Within PET-MAD-S 1.6+D3(BJ) (machine-learned potential), SrGa2S2Se2 [Cccm] is found to have an isotropic shear modulus μ (Hill approximation) of 23.98 GPa, a polycrystalline Young's modulus (Hill) of 59.80 GPa, a VRH Poisson's ratio of 0.247, a speed of sound (longitudinal, polycrystalline) of 4.080 km/s, a transverse acoustic velocity v_T in polycrystalline form of 2.366 km/s and a Debye temperature derived from elastic moduli of 267.8 K.
Within LDA, RbKNaP [F-43m] is found to have an isotropic shear modulus μ (Hill approximation) of 9.51 GPa, a polycrystalline Young's modulus (Hill) of 25.36 GPa, a c11 of 40.92 GPa, a c12 of 17.47 GPa and a c44 of 8.27 GPa.
Nb3Mo3CuAl [R3] was studied in MACE-MPA-0 (machine-learned potential), where its isotropic shear modulus μ (Hill approximation) equals 85.60 GPa, its polycrystalline Young's modulus (Hill) equals 222.4 GPa, its c11 equals 296.3 GPa, its c12 equals 123.1 GPa, its c13 equals 140.5 GPa and its c33 equals 260.5 GPa.
Within Stillinger-Weber (force field), HgCd3S3Te [R3m] is found to have an isotropic shear modulus μ (Hill approximation) of 29.38 GPa, a polycrystalline Young's modulus (Hill) of 75.05 GPa, a c11 of 95.20 GPa, a c12 of 34.23 GPa, a c13 of 35.28 GPa and a c33 of 105.8 GPa.
SnSbSe3 [R-3] was studied in rVV10, where its isotropic shear modulus μ (Hill approximation) equals 13.70 GPa, its polycrystalline Young's modulus (Hill) equals 35.78 GPa, its c11 equals 66.95 GPa, its c12 equals 24.29 GPa, its c13 equals 18.56 GPa and its c33 equals 35.38 GPa.
Within MACE-MPA-0 (machine-learned potential), Ti2TaAl5 [Pmmm] is found to have an isotropic shear modulus μ (Hill approximation) of 73.39 GPa, a polycrystalline Young's modulus (Hill) of 186.4 GPa, a VRH Poisson's ratio of 0.270, a speed of sound (longitudinal, polycrystalline) of 6.611 km/s, a transverse acoustic velocity v_T in polycrystalline form of 3.710 km/s and a Debye temperature derived from elastic moduli of 487.6 K.
Within PET-OMat-S (machine-learned potential), TiMnCoSn [F-43m] is found to have an isotropic shear modulus μ (Hill approximation) of 97.56 GPa, a polycrystalline Young's modulus (Hill) of 243.4 GPa, a c11 of 284.4 GPa, a c12 of 98.82 GPa, a c44 of 100.9 GPa and a VRH Poisson's ratio of 0.247.
RbKAuSb [P2_1/m] was studied in PET-OMAD-S (machine-learned potential), where its isotropic shear modulus μ (Hill approximation) equals 7.39 GPa, its polycrystalline Young's modulus (Hill) equals 19.36 GPa, its VRH Poisson's ratio equals 0.311, its speed of sound (longitudinal, polycrystalline) equals 2.243 km/s, its transverse acoustic velocity v_T in polycrystalline form equals 1.175 km/s and its Debye temperature derived from elastic moduli equals 120.3 K.
Within MACE-MPA-0 (machine-learned potential), Zn3IrAu2 [P4/mmm] is found to have an isotropic shear modulus μ (Hill approximation) of 31.92 GPa, a polycrystalline Young's modulus (Hill) of 88.89 GPa, a c11 of 179.6 GPa, a c12 of 112.0 GPa, a c13 of 130.9 GPa and a c33 of 139.1 GPa.
Na2LaInTe4 [P2/m] was studied in MACE-MPA-0 (machine-learned potential), where its isotropic shear modulus μ (Hill approximation) equals 11.27 GPa, its polycrystalline Young's modulus (Hill) equals 28.54 GPa, its VRH Poisson's ratio equals 0.266, its speed of sound (longitudinal, polycrystalline) equals 2.643 km/s, its transverse acoustic velocity v_T in polycrystalline form equals 1.492 km/s and its Debye temperature derived from elastic moduli equals 153.7 K.
Within PET-MAD-S 1.6 (machine-learned potential), HgInPSe [R3m] is found to have an isotropic shear modulus μ (Hill approximation) of 22.27 GPa, a polycrystalline Young's modulus (Hill) of 59.11 GPa, a c11 of 88.76 GPa, a c12 of 39.32 GPa, a c13 of 36.62 GPa and a c33 of 113.2 GPa.
Within PET-OMat-S (machine-learned potential), WAl2Cu [P4/mmm] is found to have an isotropic shear modulus μ (Hill approximation) of 32.26 GPa, a polycrystalline Young's modulus (Hill) of 90.31 GPa, a c11 of 293.5 GPa, a c12 of 72.98 GPa, a c13 of 108.5 GPa and a c33 of 194.5 GPa.
Within PET-OMAD-S (machine-learned potential), TiRu2Ge [Fm-3m] is found to have an isotropic shear modulus μ (Hill approximation) of 126.7 GPa, a polycrystalline Young's modulus (Hill) of 320.5 GPa, a c11 of 408.3 GPa, a c12 of 135.9 GPa, a c44 of 120.8 GPa and a VRH Poisson's ratio of 0.264.
Within MACE-MPA-0 (machine-learned potential), Cd3Hg2Se4Te [Cm] is found to have an isotropic shear modulus μ (Hill approximation) of 13.26 GPa, a polycrystalline Young's modulus (Hill) of 35.59 GPa, a VRH Poisson's ratio of 0.342, a speed of sound (longitudinal, polycrystalline) of 2.992 km/s, a transverse acoustic velocity v_T in polycrystalline form of 1.465 km/s and a Debye temperature derived from elastic moduli of 154.7 K.
Within PET-OMat-S (machine-learned potential), Mo3Cu [P2/m] is found to have an isotropic shear modulus μ (Hill approximation) of 68.13 GPa, a polycrystalline Young's modulus (Hill) of 184.7 GPa, a VRH Poisson's ratio of 0.355, a speed of sound (longitudinal, polycrystalline) of 5.577 km/s, a transverse acoustic velocity v_T in polycrystalline form of 2.643 km/s and a Debye temperature derived from elastic moduli of 359.3 K.
Within PBEsol, AgHgBiF6 [P3] is found to have an isotropic shear modulus μ (Hill approximation) of 21.95 GPa, a polycrystalline Young's modulus (Hill) of 61.18 GPa, a c11 of 130.5 GPa, a c12 of 83.10 GPa and a c13 of 77.97 GPa.
Within PET-OMat-S (machine-learned potential), MgGeBi2 [I-42d] is found to have an isotropic shear modulus μ (Hill approximation) of 11.45 GPa, a polycrystalline Young's modulus (Hill) of 30.88 GPa, a c11 of 44.23 GPa, a c12 of 32.17 GPa, a c13 of 27.92 GPa and a c33 of 42.21 GPa.
CuAl4InO8 [R3m] was studied in PBEsol, where its isotropic shear modulus μ (Hill approximation) equals 80.73 GPa, its polycrystalline Young's modulus (Hill) equals 210.9 GPa, its c11 equals 288.9 GPa, its c12 equals 118.9 GPa and its c13 equals 113.5 GPa.
Within PET-MAD-S 1.6+D3(BJ) (machine-learned potential), Ga7As6P [I-4m2] is found to have an isotropic shear modulus μ (Hill approximation) of 42.17 GPa, a polycrystalline Young's modulus (Hill) of 104.6 GPa, a c11 of 131.6 GPa, a c12 of 21.84 GPa, a c13 of 47.98 GPa and a c33 of 105.5 GPa.
In3Ga3Al2Sb8 [R3m] was studied in PBEsol, where its isotropic shear modulus μ (Hill approximation) equals 24.67 GPa, its polycrystalline Young's modulus (Hill) equals 63.15 GPa, its c11 equals 83.59 GPa, its c12 equals 31.96 GPa, its c13 equals 26.70 GPa and its c33 equals 92.26 GPa.
Within PET-OMat-S (machine-learned potential), MgGePAs [R3m] is found to have an isotropic shear modulus μ (Hill approximation) of 21.35 GPa, a polycrystalline Young's modulus (Hill) of 55.85 GPa, a c11 of 82.39 GPa, a c12 of 39.98 GPa, a c13 of 25.44 GPa and a c33 of 89.80 GPa.
In2ScAsS3 [Cm] was studied in PBEsol, where its isotropic shear modulus μ (Hill approximation) equals 9.87 GPa, its polycrystalline Young's modulus (Hill) equals 25.75 GPa, its Γ-point frequency of the computational cell's topmost phonon branch equals 400.8 cm-1, its VRH Poisson's ratio equals 0.304, its speed of sound (longitudinal, polycrystalline) equals 3.047 km/s and its transverse acoustic velocity v_T in polycrystalline form equals 1.617 km/s.
TiGe3O8 [C222] was studied in PBEsol, where its isotropic shear modulus μ (Hill approximation) equals 77.52 GPa, its polycrystalline Young's modulus (Hill) equals 203.9 GPa, its Γ-point frequency of the computational cell's topmost phonon branch equals 808.1 cm-1, its mixing energy relative to TiO2 and GeO2 in the I41/amd structure equals 13.43 meV/atom, its VRH Poisson's ratio equals 0.315 and its speed of sound (longitudinal, polycrystalline) equals 7.539 km/s.
SrCl4 [P-1] was studied in PBEsol, where its isotropic shear modulus μ (Hill approximation) equals 3.96 GPa, its polycrystalline Young's modulus (Hill) equals 10.38 GPa, its VRH Poisson's ratio equals 0.310, its speed of sound (longitudinal, polycrystalline) equals 2.341 km/s and its transverse acoustic velocity v_T in polycrystalline form equals 1.228 km/s.
Within PBEsol, Ba2HFCl2 [P-4m2] is found to have an isotropic shear modulus μ (Hill approximation) of 20.31 GPa, a polycrystalline Young's modulus (Hill) of 52.76 GPa, a c11 of 74.70 GPa, a c12 of 24.81 GPa and a c13 of 33.81 GPa.
Cu2Hg2In2Te3S3 [P1] was studied in MACE-MPA-0 (machine-learned potential), where its isotropic shear modulus μ (Hill approximation) equals 14.85 GPa, its polycrystalline Young's modulus (Hill) equals 39.75 GPa, its Γ-point frequency of the computational cell's topmost phonon branch equals 270.8 cm-1, its mixing energy relative to CuHgInTe3 and CuHgInS3 in the Cm structure equals 22.71 meV/atom, its VRH Poisson's ratio equals 0.339 and its speed of sound (longitudinal, polycrystalline) equals 3.173 km/s.
Within MACE-MPA-0 (machine-learned potential), Ga3AlN3P [P3m1] is found to have an isotropic shear modulus μ (Hill approximation) of 64.66 GPa, a polycrystalline Young's modulus (Hill) of 163.8 GPa, a c11 of 199.0 GPa, a c12 of 69.52 GPa, a c13 of 68.58 GPa and a c33 of 244.5 GPa.
HgIn4As4Se [R3m] was studied in PBEsol, where its isotropic shear modulus μ (Hill approximation) equals 23.57 GPa, its polycrystalline Young's modulus (Hill) equals 61.80 GPa, its c11 equals 90.50 GPa, its c12 equals 38.11 GPa, its c13 equals 33.53 GPa and its c33 equals 99.18 GPa.
Al3InAsBi3 [Pmm2] was studied in PBEsol, where its isotropic shear modulus μ (Hill approximation) equals 23.11 GPa, its polycrystalline Young's modulus (Hill) equals 59.39 GPa, its Γ-point frequency of the computational cell's topmost phonon branch equals 318.1 cm-1, its mixing energy relative to Al4AsBi3 and In4AsBi3 in the Pmm2 structure equals 6.500 meV/atom, its VRH Poisson's ratio equals 0.285 and its speed of sound (longitudinal, polycrystalline) equals 3.567 km/s.
Within PET-OMat-S (machine-learned potential), Sn2Pb5Si [R3m] is found to have an isotropic shear modulus μ (Hill approximation) of 10.31 GPa, a polycrystalline Young's modulus (Hill) of 27.87 GPa, a c11 of 46.73 GPa, a c12 of 25.25 GPa, a c13 of 20.94 GPa and a c33 of 53.03 GPa.
Within PBEsol, KAlC2O6 [R-3] is found to have an isotropic shear modulus μ (Hill approximation) of 37.79 GPa, a polycrystalline Young's modulus (Hill) of 95.00 GPa, a c11 of 196.5 GPa, a c12 of 36.63 GPa and a c13 of 38.82 GPa.
LaTaGe [P4/nmm] was studied in PET-OMat-S (machine-learned potential), where its isotropic shear modulus μ (Hill approximation) equals 19.39 GPa, its polycrystalline Young's modulus (Hill) equals 51.77 GPa, its c11 equals 93.16 GPa, its c12 equals 84.34 GPa, its c13 equals 29.38 GPa and its c33 equals 53.05 GPa.